KGeO6I (11-20) (P312, No. 149), 7.6 Å film | r²SCAN+rVV10 | ionization potential (IP): 6.98 eV
HfSnS4, P substituting for S (next to 1 Hf and 2 Sn) in a sheet, 12.5% P | DFT-PBEsol (remark: doubtful) | ionization potential (IP): 6.31 eV
PbCaBa (101) (P4/nmm, No. 129), 8.9 Å film | N12-SX | ionization potential (IP): 3.41 eV
SnZnTe2, neutral Te vacancy (next to 3 Zn) in a sheet, 36-atom cell | DFT-r2SCAN (remark: doubtful) | ionization potential (IP): 4.82 eV
CdFrP (100) (P4/nmm, No. 129), 11.2 Å film | DFT-PBEsol | ionization potential (IP): 3.04 eV
VCoO4 (100) (C2/m, No. 12), 11.0 Å film | DFT-PBEsol | ionization potential (IP): 7.54 eV
Al2InSb3 (010) (Imm2, No. 44), 6.7 Å film | DFT-r2SCAN | ionization potential (IP): 4.99 eV
ordered As2S1.5Te1.5, Se_Te defect (6-fold site) in a sheet, 1 in 6 | PBEsol+D3(BJ) (remark: doubtful) | ionization potential (IP): 5.93 eV